Simulation summary

crystal  case  theory  shortest Cu–Al bond length between adsorbate and surface [Å]  d_Cu–P of the adsorbed species [Å]  d_C–P of the adsorbed species [Å]
Cu(P(CH3)3) adsorbed on Al-terminated θ-CuAl2(001) precovered with 10.9 Al per nm²  A = 1.46 nm²  rev-vdW-DF2  2.51  2.27  1.83